- bare Si(001) slab with the (2×1) reconstruction, band of the Sn-H stretch of SnH3 bonded to Si (the higher in wavenumber of 2 such; one mode per cell) at the reacting site after the step SnH4(g) → SnH3* + H* (at the two atoms of one dimer (bare Si and bare Si)), cell area 2.4 nm²: rev-vdW-DF2 (remark: the product may have lower forms) mean length of the stretching bonds 1.724 Å
- alpha-cristobalite SiO<sub>2</sub> (101) surface carrying 4.9 × 10¹⁴ single silanols/cm², band of the symmetric C-H stretch of CH3 bonded to N (4 modes per cell) at the reacting site after the step O-H* + HfCp(NMe2)3 → O-Hf(C5H5)(NMe2)2* + HNMe2, cell area 1.6 nm²: r²SCAN+rVV10 (remark: the product may have lower forms) mean length of the stretching bonds 1.100 Å, Cartesian force constant between the bond's two atoms (along the bond) 27.8 eV/Å²